Compound & Symmetry & Functional & Result \\
\hline
cubic MnCo$_{10}$B$_3$ & Fm$\bar{3}$m, cubic & r²SCAN & mean Bader atomic volume of manganese 10.6 Å³; mean Bader atomic volume of cobalt 10.6 Å³; mean Bader atomic volume of boron 7.5 Å³ \\
monoclinic BaAu$_2$GeTe$_2$Se$_2$ & C2, monoclinic & r²SCAN+rVV10 & mean Bader atomic volume of barium 29.4 Å³; mean Bader atomic volume of gold 27.8 Å³; mean Bader atomic volume of germanium 17.5 Å³; mean Bader atomic volume of tellurium 37.4 Å³; mean Bader atomic volume of selenium 32.0 Å³ \\
triclinic Fe$_7$(PO$_4$)$_6$ & P$\bar{1}$, triclinic & r²SCAN+U & mean Bader atomic volume of iron 9.0 Å³; mean Bader atomic volume of phosphorus 2.7 Å³; mean Bader atomic volume of oxygen 13.9 Å³ \\
PdZn4 & Cmmm & r²SCAN & mean Bader atomic volume of palladium 17.1 Å³; mean Bader atomic volume of zinc 13.5 Å³ \\
trigonal Rb$_2$Al$_2$As$_2$O$_7$ & P$\bar{3}$m1, trigonal & r²SCAN & mean Bader atomic volume of rubidium 24.4 Å³; mean Bader atomic volume of aluminum 3.6 Å³; mean Bader atomic volume of arsenic 21.2 Å³; mean Bader atomic volume of oxygen 17.7 Å³ \\
trigonal BiInMoO$_6$ & P$\bar{3}$1c, trigonal & r²SCAN & mean Bader atomic volume of bismuth 18.0 Å³; mean Bader atomic volume of indium 11.6 Å³; mean Bader atomic volume of molybdenum 8.5 Å³; mean Bader atomic volume of oxygen 14.0 Å³ \\
Pd3Ag2Se2 & C2/m & r²SCAN & mean Bader atomic volume of palladium 16.4 Å³; mean Bader atomic volume of silver 17.6 Å³; mean Bader atomic volume of selenium 19.8 Å³ \\
CrPd6Cu2 & C2/m & r²SCAN & mean Bader atomic volume of chromium 10.5 Å³; mean Bader atomic volume of palladium 15.6 Å³; mean Bader atomic volume of copper 11.5 Å³ \\
monoclinic Ca$_3$GaAl$_3$ & C2/m, monoclinic & r²SCAN & mean Bader atomic volume of calcium 16.0 Å³; mean Bader atomic volume of gallium 32.7 Å³; mean Bader atomic volume of aluminum 32.3 Å³ \\
monoclinic Y$_2$IrGa$_3$ & Cm, monoclinic & r²SCAN & mean Bader atomic volume of yttrium 15.6 Å³; mean Bader atomic volume of iridium 27.4 Å³; mean Bader atomic volume of gallium 19.9 Å³ \\
Ba3CdTe2O9 & P-3m1 & r²SCAN & mean Bader atomic volume of barium 23.1 Å³; mean Bader atomic volume of cadmium 13.3 Å³; mean Bader atomic volume of tellurium 10.8 Å³; mean Bader atomic volume of oxygen 13.7 Å³ \\
tetragonal Ti$_2$VMo$_5$ & I4/mmm, tetragonal & r²SCAN & mean Bader atomic volume of titanium 10.0 Å³; mean Bader atomic volume of vanadium 11.4 Å³; mean Bader atomic volume of molybdenum 18.1 Å³ \\
KSrBiCl6 & P-31c & r²SCAN+rVV10 & mean Bader atomic volume of potassium 21.9 Å³; mean Bader atomic volume of strontium 19.0 Å³; mean Bader atomic volume of bismuth 20.2 Å³; mean Bader atomic volume of chlorine 37.2 Å³ \\
monoclinic Ca$_3$Cu$_4$Sn$_4$ & C2/m, monoclinic & r²SCAN & mean Bader atomic volume of calcium 15.0 Å³; mean Bader atomic volume of copper 19.9 Å³; mean Bader atomic volume of tin 31.2 Å³ \\
tetragonal Ti$_2$RhGa$_2$ & P4/mbm, tetragonal & r²SCAN & mean Bader atomic volume of titanium 11.0 Å³; mean Bader atomic volume of rhodium 21.5 Å³; mean Bader atomic volume of gallium 16.8 Å³ \\
GeO2 & Fddd & r²SCAN & mean Bader atomic volume of germanium 7.8 Å³; mean Bader atomic volume of oxygen 19.7 Å³ \\
cubic NbN (niobium nitride) & Fm$\bar{3}$m, cubic & r²SCAN & mean Bader atomic volume of niobium 10.9 Å³; mean Bader atomic volume of nitrogen 10.5 Å³ \\
monoclinic GaSe (gallium selenide) & C2/m, monoclinic & r²SCAN+rVV10 & mean Bader atomic volume of gallium 18.2 Å³; mean Bader atomic volume of selenium 31.8 Å³ \\
PdCu4Ag & F-43m & r²SCAN & mean Bader atomic volume of palladium 16.9 Å³; mean Bader atomic volume of copper 11.4 Å³; mean Bader atomic volume of silver 15.9 Å³ \\
hexagonal LaMg$_2$ & P6/mmm, hexagonal & r²SCAN & mean Bader atomic volume of lanthanum 32.3 Å³; mean Bader atomic volume of magnesium 26.5 Å³ \\
CsGaS2-mC16 & C2/c & r²SCAN+rVV10 & mean Bader atomic volume of cesium 38.6 Å³; mean Bader atomic volume of gallium 12.2 Å³; mean Bader atomic volume of sulfur 34.8 Å³ \\
triclinic MgCoO(PO$_4$) & P$\bar{1}$, triclinic & r²SCAN+U & mean Bader atomic volume of magnesium 4.9 Å³; mean Bader atomic volume of cobalt 7.9 Å³; mean Bader atomic volume of phosphorus 2.8 Å³; mean Bader atomic volume of oxygen 14.3 Å³ \\
orthorhombic Y$_4$AuCSb & Cmcm, orthorhombic & r²SCAN & mean Bader atomic volume of yttrium 17.0 Å³; mean Bader atomic volume of gold 43.5 Å³; mean Bader atomic volume of carbon 18.1 Å³; mean Bader atomic volume of antimony 44.5 Å³ \\
monoclinic Tl$_2$UO$_2$(TeO$_3$)$_2$ & P2$_1$/c, monoclinic & r²SCAN+rVV10 & mean Bader atomic volume of thallium 27.5 Å³; mean Bader atomic volume of uranium 14.6 Å³; mean Bader atomic volume of tellurium 18.9 Å³; mean Bader atomic volume of oxygen 15.2 Å³ \\